DFT results

Crystal & System & Theory & Adsorbate net charge from Bader charge analysis [e] & Change in surface work function after adsorption [eV] & Wavenumber of the stiffest harmonic adsorbate mode [cm⁻¹] \\
\hline
RuCp adsorbed on Ru(0001) precovered with 3.9 O per nm² & periodic surface cell of 1.02 square nanometres & rev-vdW-DF2 & 0.17 & -0.87 & 3160 \\
atomic H adsorbed on Mo(110) precovered with 8.0 H per nm² & 1.12 nm² cell & rev-vdW-DF2 & -0.43 & 0.01 & 1243 \\